Calculated properties

Formula  Space group  Functional  Formation energy [eV/atom]
Cu2TiO6Se  P-1  r2SCAN+rVV10  -1.54
iron orthotantalate  P21/c  r2SCAN+U+rVV10  -2.48
Hf3ScN5  P21/m  DFT-r2SCAN  -1.86
Ti3Fe4O12  C2/m  r2SCAN+U  -2.42
AlCo2W3  P2/c  DFT-r2SCAN  -0.11
CuNi2C2  R-3m  DFT-r2SCAN  0.14
Y2CaH6  Immm  DFT-r2SCAN  -0.74
GaGe2Bi  R3m  DFT-r2SCAN  0.08